When Na₄Al₃Si₃O₁₂(OCN) (space group Ccc2) is calculated with DFT (r2SCAN), the G is 30 GPa and the elastic modulus is 78 GPa. When Rb₂CrSe₃ (space group Cmcm) is calculated with DFT (r2SCAN), the average volume per atom is 31.2 A^3/atom. When Sc₇Mn₆Ge₈ (space group I4/mmm) is calculated with DFT (r2SCAN), the maximum local moment m_max is 3.59 Bohr magnetons, the μ_0M_s is 0.01 T, the magnitude of the spin polarisation P at the Fermi energy is 8 % and the FM stabilisation energy against the most favourable competing order is -66 meV per magnetic atom. When Fe₁₁Ti₅O₂₄ (space group P1) is calculated with r²SCAN+U, the total magnetic moment per atom is 0.50 μB/atom. We ran DFT (r2SCAN) on YHfNi (space group Cmcm) and found that its average volume per atom is 22.0 A^3/atom. We ran r²SCAN+U on scheelite-type terbium chromate(V) (remark: 4f moments left out; the magnetic order is undecided) and found that its total magnetic moment per atom is 0.00 μB/atom. We ran DFT (r2SCAN) on Ba₈Sb₄H₂O (space group I4/mmm) and found that its formation energy per atom is -1.42 eV/atom. We ran DFT (r2SCAN) on TiMoN₂ (space group Pnma) and found that its average volume per atom is 9.9 A^3/atom. We ran DFT (r2SCAN) on NdEuMn₄Ge₄ (space group P4/mmm) (remark: 4f moments left out; the magnetic order is undecided) and found that its total magnetic moment per atom is 0.68 μB/atom. We ran DFT (r2SCAN) on CaPd₂As (space group Pnma) and found that its formation energy per atom is -0.87 eV/atom. We ran r²SCAN+DMFT at 600 K, paramagnetic on MgNi2O4 (space group I41/amd) (double counting: following, bands: r2scan, kelvin: 600) and found that its maximum persistent local magnetic moment along one axis in the paramagnetic state (DMFT) is 0.96 Bohr magnetons and its maximum root-mean-square z component of the instantaneous local moment in DMFT is 1.29 Bohr magnetons. We ran HSE06 with spin-orbit coupling on TlPbSe₂ (space group Pmmn) and found that its HSE06 energy gap without minus with spin-orbit interaction is 0.00 eV.